Calculated properties

Q: What does r2SCAN give for La4Rh3 in I-43d?
A: The N(EF) is 0.73 per eV per atom.